InAg₆Sb (P6̄m2); r2SCAN; average volume per atom: 18.9 Å³/atom
MoAlSi (Fdd2); r2SCAN; bulk resistivity times mean free path along the axis where the product is largest: 19.1 ×10⁻¹⁶ Ω m²
Zr2FeRu5B2 (P4/mbm); r2SCAN; Bader volume averaged over Zr sites: 12.1 Å^3; Bader volume averaged over Fe sites: 11.2 Å^3; Bader volume averaged over Ru sites: 16.2 Å^3; Bader volume averaged over B sites: 7.8 Å^3
NH₄ZnBr₃ (P1); r²SCAN+rVV10; average net Bader charge per N atom: -1.15 e; average net Bader charge per H atom: 0.48 e; average net Bader charge per Zn atom: 1.02 e; average net Bader charge per Br atom: -0.60 e
RuBa₃O₇ (P4/mbm); r2SCAN; interband part of Im ε(ω) at a photon energy of 3 eV: 1.8; interband part of Im ε(ω) at a photon energy of 5 eV: 0.29
VCa₆O₈ (I4/mmm); r²SCAN+U; NN V–O separation: 1.97 Å; NN Ca–O separation: 2.35 Å
SrTiIr2Al (I-4m2); r2SCAN; average net Bader charge per Sr atom: 1.35 e; average net Bader charge per Ti atom: 1.40 e; average net Bader charge per Ir atom: -2.31 e; average net Bader charge per Al atom: 1.86 e
CuPt₂Ni₈ (C2/m); r2SCAN; size of the spin moment per nickel atom with spin-orbit interaction included: 0.80 μ_B; size of the spin moment per platinum atom with spin-orbit interaction included: 0.31 μ_B; net spin magnetisation including spin-orbit coupling: 6.46 μB per formula unit
InAu₆Cu (P4/mmm); r2SCAN; average volume per atom: 17.3 Å³/atom
In₂Ag₃Ca (Cmcm); r2SCAN; E_f: -0.19 eV/atom
SrPd3B (Pm-3m); r2SCAN; 4d-projected local density of states at the Fermi level per eV per strontium atom: 0.27; 4d-projected local density of states at the Fermi level per eV per palladium atom: 0.50; 2p-projected local density of states at the Fermi level per eV per boron atom: 1.09
Cu5Au (Amm2); r2SCAN; reflectivity at 450 nm: 60 %; reflectivity at 550 nm: 67 %; reflectivity at 633 nm: 68 %; reflectivity at 650 nm: 68 %
Al₅Zn (Cmmm); r2SCAN; elastic shear modulus: 44.3 GPa; E: 114 GPa; Poisson ratio (ν): 0.29; mass density: 3.52 g/cm3; bulk modulus (K): 90.9 GPa; universal anisotropy index A^U: 0.02
TaRhB3 (Cmcm); r2SCAN; n(Ta 5d) per atom summed over filled states: 3.9; centre of gravity of the occupied Ta 5d states with respect to the Fermi energy: -4.90 eV; n(Rh 4d) per atom summed over filled states: 8.1; centre of gravity of the occupied Rh 4d states with respect to the Fermi energy: -3.85 eV; n(B 2p) per atom summed over filled states: 2.5; centre of gravity of the occupied B 2p states with respect to the Fermi energy: -6.35 eV
KZnNpSe3 (Cmcm); HSE06; computed band gap: 1.64 eV
Hf₂MgC (P6₃/mmc); r2SCAN; interband part of Im ε(ω) at a photon energy of 3 eV: 8.5; interband part of Im ε(ω) at a photon energy of 5 eV: 8.1
C12H17PS3 (P21); r²SCAN+rVV10; computed minimum direct energy gap: 3.29 eV
Cu2Ag5 (I4/mmm); r2SCAN; Fermi-level density of states: 0.27 per eV per atom
CuPt-ordered Ga₀.₅Al₀.₅As; r2SCAN; average net Bader charge per Ga atom: 0.77 e; average net Bader charge per Al atom: 2.08 e; average net Bader charge per As atom: -1.43 e
InTiSc₂C (P4/mmm); r2SCAN; average volume per atom: 17.4 Å³/atom
Mn₈La₇BaO₂₄ (Pm3̄m); r²SCAN+U; average volume per atom: 11.9 Å³/atom
SnAu₄Ag₄ (I4/mmm); r2SCAN; optical dielectric constant (real part, 633 nm): -17; imaginary part of the dielectric function at 633 nm: 9.2
Au₂BaSi₂ (P4/nmm); r2SCAN; spectral extent of optical hyperbolicity: 0.00 eV; average interband contribution to Im(ε) in the 800–2500 nm range: 25
HfTeS (P3m1); r²SCAN+rVV10; NN Hf–S separation: 2.54 Å; NN Hf–Te separation: 2.88 Å